Q: What does r2SCAN-D4//ωB97X-D3(BJ) give for the gas-phase dissociative electron attachment e⁻ + ZrCl4(SMe2) → ZrCl3(SMe2)⁻ + Cl (remark: not checked against measurements; a ground state's spin is unsure)?
A: The thermochemical threshold energy at 0 K is 3.77 eV.

Q: What does CCSD(T)//ωB97X-D3(BJ) give for the gas-phase dissociative electron attachment e⁻ + SiMeF3 → SiF3⁻ + CH3 (remark: not checked against measurements)?
A: The thermochemical threshold energy at 0 K is 1.99 eV.

Task: estimate the ωB97M-V//ωB97X-D3(BJ) result for ScCl$_2$⁻ formation through loss of neutral SH in DEA to gaseous ScCl$_2$(SH) (remark: not checked against measurements).
Answer: thermochemical threshold energy at 0 K 2.30 eV

Task: estimate the CCSD(T)//ωB97X-D3(BJ) result for the gas-phase dissociative electron attachment e⁻ + BF3(NHMe2) → BF2(NHMe2)⁻ (as loosely held pieces) + F (remark: not checked against measurements).
Answer: thermochemical threshold energy at 0 K 6.95 eV

Q: What does r2SCAN-D4//ωB97X-D3(BJ) give for the gas-phase dissociative ionization e⁻ + AuMe → Au⁺ + CH3 + 2 e⁻ (remark: not checked against measurements)?
A: The thermochemical threshold energy at 0 K is 12.30 eV.

Q: What does B2GP-PLYP-D3(BJ)//ωB97X-D3(BJ) give for the EI fragmentation CrO$_2$(NH$_2$)$_2$ + e⁻ → [NH$_2$]⁺ + CrO$_2$(NH$_2$) + 2e⁻ (gas phase) (remark: not checked against measurements; the double hybrid and the other functionals disagree; a structure keeps a stray imaginary mode; spin-contaminated)?
A: The thermochemical threshold energy at 0 K is 15.99 eV.

Task: estimate the PBE0-D3(BJ)//ωB97X-D3(BJ) result for the gas-phase dissociative electron attachment e⁻ + InH2Me → InHMe⁻ + H (remark: not checked against measurements).
Answer: thermochemical threshold energy at 0 K 1.69 eV

Task: estimate the B2GP-PLYP-D3(BJ)//ωB97X-D3(BJ) result for the gas-phase DEA pathway from PO(OH)$_2$ to the fragment anion OH⁻ and its neutral counterpart PO(OH) (remark: not checked against measurements).
Answer: thermochemical threshold energy at 0 K 0.61 eV

Task: estimate the B2GP-PLYP-D3(BJ)//ωB97X-D3(BJ) result for the gas-phase dissociative ionization e⁻ + Zn(CH2Ph)Cl → ZnCl + CH2Ph⁺ + 2 e⁻ (remark: not checked against measurements).
Answer: thermochemical threshold energy at 0 K 9.75 eV

Q: What does B2GP-PLYP-D3(BJ)//ωB97X-D3(BJ) give for dissociative electron attachment to gas-phase CF$_3$SH yielding CF$_3$S⁻ + H (parent molecule: trifluoromethanethiol) (remark: not checked against measurements)?
A: The thermochemical threshold energy at 0 K is 0.47 eV.

Task: estimate the B2GP-PLYP-D3(BJ)//ωB97X-D3(BJ) result for the gas-phase dissociative ionization e⁻ + MgCl(OEt) → MgCl + OEt⁺ (rearranged) + 2 e⁻ (remark: not checked against measurements).
Answer: thermochemical threshold energy at 0 K 10.31 eV

Q: What does ωB97M-V//ωB97X-D3(BJ) give for the gas-phase dissociative ionization e⁻ + Si(OMe)2 → Si(OMe) + OCH3⁺ (rearranged) + 2 e⁻ (remark: not checked against measurements)?
A: The thermochemical threshold energy at 0 K is 11.98 eV.

Task: estimate the CCSD(T)//ωB97X-D3(BJ) result for the gas-phase dissociative ionization e⁻ + AlH2(NEtMe) → AlH2 + NEtMe⁺ (rearranged) + 2 e⁻ (remark: not checked against measurements).
Answer: thermochemical threshold energy at 0 K 9.32 eV

Q: What does r2SCAN-D4//ωB97X-D3(BJ) give for the gas-phase dissociative ionization e⁻ + Si(SiMe3)F2 → Si(SiMe3)F + F⁺ + 2 e⁻ (remark: not checked against measurements)?
A: The thermochemical threshold energy at 0 K is 23.38 eV.

Q: What does ωB97M-V//ωB97X-D3(BJ) give for the gas-phase dissociative electron attachment e⁻ + AsH2(NEtMe) → AsH2⁻ + NEtMe (remark: not checked against measurements)?
A: The thermochemical threshold energy at 0 K is 1.01 eV.

Q: What does ωB97M-V//ωB97X-D3(BJ) give for the gas-phase ion-pair formation e⁻ + RuCpMe(CO)2 → RuMe(CO)2⁺ + Cp⁻ + e⁻ (remark: not checked against measurements)?
A: The thermochemical threshold energy at 0 K is 9.54 eV.

Task: estimate the PBE0-D3(BJ)//ωB97X-D3(BJ) result for the gas-phase ion-pair formation e⁻ + GeH3(NMe2) → GeH3⁻ + NMe2⁺ + e⁻ (remark: not checked against measurements; a ground state's spin is unsure; the ion is taken intact, though it has a lower isomer).
Answer: thermochemical threshold energy at 0 K 9.98 eV

Task: estimate the ωB97M-V//ωB97X-D3(BJ) result for the reaction Mo(CO)(NO)(g) + e⁻ → Mo(CO)⁺(g) + NO(g) + 2e⁻ (remark: not checked against measurements; unsure, as CCSD(T) disagrees; a ground state's spin is unsure).
Answer: thermochemical threshold energy at 0 K 8.68 eV

Task: estimate the r2SCAN-D4//ωB97X-D3(BJ) result for the gas-phase ion-pair formation e⁻ + RhMe(CO) → RhMe⁻ + CO⁺ + e⁻ (remark: not checked against measurements).
Answer: thermochemical threshold energy at 0 K 15.36 eV

Task: estimate the CCSD(T)//ωB97X-D3(BJ) result for the gas-phase dissociative ionization e⁻ + SiEtF3 → SiEtF2⁺ + F + 2 e⁻ (remark: not checked against measurements).
Answer: thermochemical threshold energy at 0 K 14.59 eV

Task: estimate the B2GP-PLYP-D3(BJ)//ωB97X-D3(BJ) result for the gas-phase dissociative ionization e⁻ + Sn(O)Me2 → Sn(O)Me⁺ (rearranged) + CH3 + 2 e⁻ (remark: not checked against measurements).
Answer: thermochemical threshold energy at 0 K 7.60 eV

Task: estimate the B2GP-PLYP-D3(BJ)//ωB97X-D3(BJ) result for the gas-phase dissociative electron attachment e⁻ + BiPh2 → BiPh⁻ + Ph (remark: not checked against measurements).
Answer: thermochemical threshold energy at 0 K 1.03 eV

Q: What does B2GP-PLYP-D3(BJ)//ωB97X-D3(BJ) give for the gas-phase dissociative ionization e⁻ + CuCp(PMe3) → Cu(PMe3) + Cp⁺ + 2 e⁻ (remark: not checked against measurements)?
A: The thermochemical threshold energy at 0 K is 12.09 eV.

Q: What does B2GP-PLYP-D3(BJ)//ωB97X-D3(BJ) give for dissociative electron attachment to gas-phase GeOF$_2$ yielding GeOF⁻ + F (remark: not checked against measurements)?
A: The thermochemical threshold energy at 0 K is 1.19 eV.

Q: What does ωB97M-V//ωB97X-D3(BJ) give for the gas-phase dissociative electron attachment e⁻ + Mo(OMe) → Mo + OCH3⁻ (remark: not checked against measurements)?
A: The thermochemical threshold energy at 0 K is 1.55 eV.

Task: estimate the B2GP-PLYP-D3(BJ)//ωB97X-D3(BJ) result for dissociative electron attachment to gas-phase SnHF$_2$ yielding SnF$_2$⁻ + H (remark: not checked against measurements).
Answer: thermochemical threshold energy at 0 K -0.36 eV

Task: estimate the CCSD(T)//ωB97X-D3(BJ) result for the gas-phase ion-pair formation e⁻ + GeH3Me → GeH2Me⁺ + H⁻ + e⁻ (remark: not checked against measurements).
Answer: thermochemical threshold energy at 0 K 10.23 eV

Q: What does B2GP-PLYP-D3(BJ)//ωB97X-D3(BJ) give for the gas-phase dissociative electron attachment e⁻ + AlFI → AlI⁻ + F (remark: not checked against measurements)?
A: The thermochemical threshold energy at 0 K is 4.28 eV.

Q: What does CCSD(T)//ωB97X-D3(BJ) give for the gas-phase reaction e + Pb(OH) → Pb⁺ + OH + 2e (remark: not checked against measurements)?
A: The thermochemical threshold energy at 0 K is 9.85 eV.

Q: What does CCSD(T)//ωB97X-D3(BJ) give for the gas-phase ion-pair dissociation e⁻ + CF$_3$CHFCHF$_2$ → CHF$_2$CHCF$_3$⁺ (rearranged) + F⁻ + e⁻ (parent molecule: 1,1,1,2,3,3-hexafluoropropane) (remark: not checked against measurements)?
A: The thermochemical threshold energy at 0 K is 10.47 eV.

Task: estimate the B2GP-PLYP-D3(BJ)//ωB97X-D3(BJ) result for the gas-phase dissociative electron attachment e⁻ + Zr(OMe)3(SMe) → Zr(OMe)2(SMe)⁻ + OCH3 (remark: not checked against measurements).
Answer: thermochemical threshold energy at 0 K 4.58 eV

Q: What does r2SCAN-D4//ωB97X-D3(BJ) give for the gas-phase dissociative ionization e⁻ + ZnEt(NEtMe) → ZnEt + NEtMe⁺ (rearranged) + 2 e⁻ (remark: not checked against measurements)?
A: The thermochemical threshold energy at 0 K is 8.11 eV.